Calculated properties

Sc2InN3 (space group Immm, no. 71)
functional: LDA
remark: doubtful
hole effective mass (harmonic mean over directions): 0.546 mₑ

TiNb2TaC4 (space group P2/m), +3% uniaxial strain along [100]
functional: PBE
volume: 11 Å³/atom

Mn2RuCoGe2 (space group P-6m2)
functional: PBEsol
density of states within about 0.2 eV of the Fermi energy: 0.699 states/eV per atom
spin polarization P close to the Fermi level: 3.10 %
largest atomic spin magnetic moment: 2.477 μB

Mo2SSe2Te (space group P21/m), +2.4% biaxial strain in the (001) plane, other dimensions held
functional: PET-OMAD-S+D3(BJ) (machine-learned potential)
strain-induced change in total energy: 15.35 meV per atom
mean in-plane stress (negative in compression): 5.057 GPa

CuAlCr4S8 (space group F-43m), +2% biaxial strain in the (111) plane, other dimensions held
functional: PBEsol
remark: doubtful
density of states within about 0.4 eV of the Fermi energy: 0.106 states/eV per atom
spin polarization P close to the Fermi level: 34.13 %

SiO2 (space group P1, no. 1)
functional: PBEsol
static ε_r: 3
observed: SiO2 (amorphous, vitreous silica): static permittivity 3.8 (293 K)

rock-salt BaS (space group Fm-3m), +1.5% biaxial strain in the (001) plane, other dimensions held
functional: PBEsol
hole effective mass (harmonic mean over directions): 0.530 mₑ
strain-induced change in total energy: 5.007 meV per atom
mean in-plane stress (negative in compression): 1.640 GPa

Ga2SbBN4 (space group P-6m2, no. 187)
functional: RPBE
remark: doubtful: it includes the strain energy of another functional's geometry
ΔE_f: 0.9 eV per atom